{"compound": "gas-phase ligand-exchange reaction ReF6 + Si2H6 → ReHF5 + SiH3SiH2F", "method": "ωB97M-V//ωB97X-D3(BJ)", "remark": "not checked against measurements; strong spin-orbit coupling is left out", "enthalpy of reaction at 298 K [kJ/mol]": -34.3, "Gibbs free energy of reaction at 100 °C and 1 bar [kJ/mol]": -48.8, "Gibbs free energy of reaction at 200 °C and 1 bar [kJ/mol]": -52.4, "Gibbs free energy of reaction at 300 °C and 1 bar [kJ/mol]": -56.0, "Gibbs free energy of reaction at 400 °C and 1 bar [kJ/mol]": -59.5}
{"compound": "gas-phase reaction Ir(iPr-amd)(chd) + H2 → IrH(chd) + HiPr-amd", "system": "chd: 1,3-cyclohexadiene, iPr-amd: N,N'-diisopropylacetamidinato", "method": "ωB97M-V//PBE0-D3(BJ)", "remark": "not checked against measurements", "reaction enthalpy at 298 K [kJ/mol]": 154.2, "reaction free energy at 298 K and 1 bar [kJ/mol]": 130, "reaction free energy at 500 K and 1 bar [kJ/mol]": 111, "reaction free energy at 700 K and 1 bar [kJ/mol]": 93}
{"compound": "the gas-phase reaction GaMe2(NEtMe) → GaHMe2 + MeN=CHMe", "method": "CCSD(T)//PBE0-D3(BJ)", "remark": "not checked against measurements", "reaction enthalpy at 298 K [kJ/mol]": 128.2}
{"compound": "gas-phase ligand-exchange reaction CuCl + SiH2I2 → CuI + SiH2ClI", "method": "ωB97M-V//ωB97X-D3(BJ)", "remark": "not checked against measurements", "enthalpy of reaction at 298 K [kJ/mol]": -56.5, "Gibbs free energy of reaction at 100 °C and 1 bar [kJ/mol]": -58.9, "Gibbs free energy of reaction at 200 °C and 1 bar [kJ/mol]": -59.6, "Gibbs free energy of reaction at 300 °C and 1 bar [kJ/mol]": -60.4, "Gibbs free energy of reaction at 400 °C and 1 bar [kJ/mol]": -61.2}
{"compound": "gas-phase ligand-exchange reaction MoO2Cl2 + AlH(CH3)2 → MoH(O)2Cl + Al(CH3)2Cl", "method": "ωB97M-V//ωB97X-D3(BJ)", "remark": "not checked against measurements", "enthalpy of reaction at 298 K [kJ/mol]": -52.1, "Gibbs free energy of reaction at 100 °C and 1 bar [kJ/mol]": -55.3, "Gibbs free energy of reaction at 200 °C and 1 bar [kJ/mol]": -56.2, "Gibbs free energy of reaction at 300 °C and 1 bar [kJ/mol]": -57.0, "Gibbs free energy of reaction at 400 °C and 1 bar [kJ/mol]": -57.8}
{"compound": "the gas-phase reaction CH2CHNH2 → CH2CHNH + H", "method": "rev-vdW-DF2//PBE0-D3(BJ)", "reaction enthalpy at 298 K [kJ/mol]": 368.7}
{"compound": "gas-phase reaction Al(N(CH3)2)2(dmap) → Al(N(CH3)2)(dmap) + N(CH3)2", "system": "dmap: 1-dimethylamino-2-propoxide", "method": "ωB97M-V//PBE0-D3(BJ)", "remark": "not checked against measurements", "reaction enthalpy at 298 K [kJ/mol]": 410.6}
{"compound": "gas-phase reaction vtms → Si(CH2)(CH3)(CHCH2) + CH4", "system": "vtms: vinyltrimethylsilane, SiC5H12", "method": "ωB97M(2)//PBE0-D3(BJ)", "remark": "not checked against measurements", "reaction enthalpy at 298 K [kJ/mol]": 206.0}
{"compound": "the gas-phase oxidative addition Rh(C2H4)(acac) + SiH2Cl2 → RhH(SiHCl2)(C2H4)(acac)", "system": "acac: acetylacetonate", "method": "ωB97M-V//ωB97X-D3(BJ)", "remark": "this method missed its lab check on transition metals' reaction enthalpies; the bond is only partly broken in the product", "enthalpy of reaction at 298 K [kJ/mol]": -171.6, "Gibbs free energy of reaction at 100 °C and 1 bar [kJ/mol]": -103.2, "Gibbs free energy of reaction at 200 °C and 1 bar [kJ/mol]": -84.1, "Gibbs free energy of reaction at 300 °C and 1 bar [kJ/mol]": -65.1, "Gibbs free energy of reaction at 400 °C and 1 bar [kJ/mol]": -46.2}
{"compound": "gas-phase reaction Rh(iPr-amd)(C2H4)2 + H2 → RhH(C2H4)2 + HiPr-amd", "system": "iPr-amd: N,N'-diisopropylacetamidinato", "method": "ωB97M-V//PBE0-D3(BJ)", "remark": "not checked against measurements", "reaction enthalpy at 298 K [kJ/mol]": 82.0, "reaction free energy at 298 K and 1 bar [kJ/mol]": 53, "reaction free energy at 500 K and 1 bar [kJ/mol]": 34, "reaction free energy at 700 K and 1 bar [kJ/mol]": 16}
{"compound": "gas-phase reaction AlCpI2 → AlCpI + I", "method": "RPBE//PBE0-D3(BJ)", "remark": "not checked against measurements", "reaction enthalpy at 298 K [kJ/mol]": 260.0}
{"compound": "the gas-phase reaction V(NHtBu)4 → V(NH2)(NHtBu)3 + Me2C=CH2", "method": "r²SCAN-D4//PBE0-D3(BJ)", "remark": "not checked against measurements", "reaction enthalpy at 298 K [kJ/mol]": 74.4}
{"compound": "gas-phase reaction AlH2I → AlI + H2", "method": "optB88-vdW//PBE0-D3(BJ)", "remark": "not checked against measurements", "reaction enthalpy at 298 K [kJ/mol]": 52.6}
{"compound": "gas-phase reaction Zr(N(CH3)2)3Cp → Zr(N(CH3)2)2(CH3N)Cp + CH3", "method": "RPBE//PBE0-D3(BJ)", "remark": "not checked against measurements", "reaction enthalpy at 298 K [kJ/mol]": 268.2}
{"compound": "gas-phase oxidative addition Mo(CH2CHCH2)Cp(CO) + SiH2Cl2 → MoH(CH2CHCH2)(SiHCl2)Cp(CO)", "method": "ωB97M-V//ωB97X-D3(BJ)", "remark": "this method missed its lab check on transition metals' reaction enthalpies", "enthalpy of reaction at 298 K [kJ/mol]": -151.9, "Gibbs free energy of reaction at 100 °C and 1 bar [kJ/mol]": -81.1, "Gibbs free energy of reaction at 200 °C and 1 bar [kJ/mol]": -61.5, "Gibbs free energy of reaction at 300 °C and 1 bar [kJ/mol]": -42.0, "Gibbs free energy of reaction at 400 °C and 1 bar [kJ/mol]": -22.6}
{"compound": "gas-phase reaction cyclo[C(CH3)CH2CH2CHCHCH] → cyclo[C(CH3)CHCH2CHCHCH] + H", "method": "r²SCAN+rVV10//PBE0-D3(BJ)", "remark": "not checked against measurements", "reaction enthalpy at 298 K [kJ/mol]": 291.3}
{"compound": "gas-phase reaction Pt(dmap)2 + H2O → Pt(OH)(dmap) + Hdmap", "system": "dmap: 1-dimethylamino-2-propoxo", "method": "r²SCAN-D4//PBE0-D3(BJ)", "remark": "not checked against measurements", "reaction enthalpy at 298 K [kJ/mol]": 173.9}
{"compound": "gas-phase reaction CH3CH(CH3)CHC(CH3)CH3 → CH3C(CH3)CHC(CH3)CH3 + H", "method": "r²SCAN-D4//PBE0-D3(BJ)", "remark": "not checked against measurements", "reaction enthalpy at 298 K [kJ/mol]": 322.8}
{"compound": "gas-phase reaction Ir(CH2CHCHCH2)Cp → Ir(CH2CHCHCH2) + Cp", "method": "r²SCAN-D4//PBE0-D3(BJ)", "remark": "not checked against measurements", "reaction enthalpy at 298 K [kJ/mol]": 497.9}
{"compound": "gas-phase reaction W(NEt2)6 + NH3 → W(NH2)(NEt2)5 + HNEt2", "method": "ωB97M(2)//PBE0-D3(BJ)", "remark": "not checked against measurements", "reaction enthalpy at 298 K [kJ/mol]": -13.2}
{"compound": "gas-phase ligand exchange SiH(N(CH3)2)3 + Al(CH3)3 → Si(CH3)(N(CH3)2)3 + AlH(CH3)2", "method": "r²SCAN-D4//ωB97X-D3(BJ)", "remark": "not checked against measurements", "enthalpy of reaction at 298 K [kJ/mol]": -0.2}
{"compound": "gas-phase reaction MoOCl4 + Si(OH)(OSiH3)3 → MoO(OH)Cl3 + SiCl(OSiH3)3", "system": "second reactant: a molecular model of a lone silanol; surface modeled: silica", "method": "ωB97M-V//ωB97X-D3(BJ)", "remark": "not checked against measurements", "enthalpy of reaction at 298 K [kJ/mol]": 10.9, "Gibbs free energy of reaction at 100 °C and 1 bar [kJ/mol]": 4.7, "Gibbs free energy of reaction at 200 °C and 1 bar [kJ/mol]": 3.5, "Gibbs free energy of reaction at 300 °C and 1 bar [kJ/mol]": 2.5, "Gibbs free energy of reaction at 400 °C and 1 bar [kJ/mol]": 1.5}
{"compound": "the gas-phase oxidative addition MoCl4 + H2O → MoH(OH)Cl4", "method": "ωB97M-V//ωB97X-D3(BJ)", "remark": "this method missed its lab check on transition metals' reaction enthalpies", "enthalpy of reaction at 298 K [kJ/mol]": 135.4, "Gibbs free energy of reaction at 100 °C and 1 bar [kJ/mol]": 195.2, "Gibbs free energy of reaction at 200 °C and 1 bar [kJ/mol]": 210.9, "Gibbs free energy of reaction at 300 °C and 1 bar [kJ/mol]": 226.4, "Gibbs free energy of reaction at 400 °C and 1 bar [kJ/mol]": 241.6}
{"compound": "gas-phase reaction Al(CH3CH(CH2)CH3)2Cp → Al(CH3CH(CH2)CH3)2 + Cp", "method": "r²SCAN+rVV10//PBE0-D3(BJ)", "remark": "not checked against measurements", "reaction enthalpy at 298 K [kJ/mol]": 325.1}
{"compound": "the gas-phase silylation Ru(Me-amd)2(CO)2 + SiH4 → Ru(Me-amd)(SiH3)(CO)2 + HMe-amd", "system": "HMe-amd: N,N'-dimethylacetamidine, Me-amd: N,N'-dimethylacetamidinate", "method": "r²SCAN-D4//ωB97X-D3(BJ) (ωB97X-V for some structures)", "remark": "not checked against measurements", "enthalpy of reaction at 298 K [kJ/mol]": 4.7}
{"compound": "gas-phase reaction SiCl3(CH2CH2CH3) + Si(OH)(CH3)(OSiH3)2 → Si(CH3)(OSiH3)2(OSiCl2(CH2CH2CH3)) + HCl", "system": "second reactant: a molecular model of a silanol beside a methyl; surface modeled: a low-k organosilicate", "method": "ωB97M-V//ωB97X-D3(BJ)", "remark": "not checked against measurements", "enthalpy of reaction at 298 K [kJ/mol]": -47.6, "Gibbs free energy of reaction at 100 °C and 1 bar [kJ/mol]": -22.9, "Gibbs free energy of reaction at 200 °C and 1 bar [kJ/mol]": -15.9, "Gibbs free energy of reaction at 300 °C and 1 bar [kJ/mol]": -8.8, "Gibbs free energy of reaction at 400 °C and 1 bar [kJ/mol]": -1.7}
{"compound": "gas-phase reaction VCp2 + NH3 → VCp(NH2) + CpH", "method": "CCSD(T)//PBE0-D3(BJ)", "remark": "not checked against measurements", "reaction enthalpy at 298 K [kJ/mol]": 192.2}
{"compound": "the gas-phase reaction Zr(CH3O)(MeCp)2(CH3) → Zr(CH3O)(MeCp)2 + CH3", "method": "r²SCAN+rVV10//PBE0-D3(BJ)", "remark": "not checked against measurements", "reaction enthalpy at 298 K [kJ/mol]": 229.9}
{"compound": "gas-phase reaction Cu(hfac)(cod) → Cu(hfac) + cod", "system": "cod: 1,5-cyclooctadiene, hfac: hexafluoroacetylacetonate", "method": "rev-vdW-DF2//PBE0-D3(BJ)", "remark": "not checked against measurements", "reaction enthalpy at 298 K [kJ/mol]": 191.3}
{"compound": "the gas-phase reaction SiI2(CH3)2 → SiI(CH3)2 + I", "method": "CCSD(T)//PBE0-D3(BJ)", "reaction enthalpy at 298 K [kJ/mol]": 317.6}
{"compound": "gas-phase reaction InEt3 + H2O → InEt2(OH) + C2H6", "method": "ωB97M(2)//PBE0-D3(BJ)", "remark": "not checked against measurements", "reaction enthalpy at 298 K [kJ/mol]": -82.1}
{"compound": "gas-phase reaction HI → H + I", "method": "r²SCAN+rVV10//PBE0-D3(BJ)", "remark": "not checked against measurements", "reaction enthalpy at 298 K [kJ/mol]": 289.0}